According to r2SCAN+rVV10, Hf1 Te5 (No. 63) has an electrons per atom (filled shells, Hf 5d) of 3.0, an electrons per atom (filled shells, Te 5s) of 1.9, a band centre from the Fermi level (filled shells, Te 5s) of -11.78 eV, an electrons per atom (filled shells, Te 5p) of 4.1 and a band centre from the Fermi level (filled shells, Te 5p) of -3.45 eV.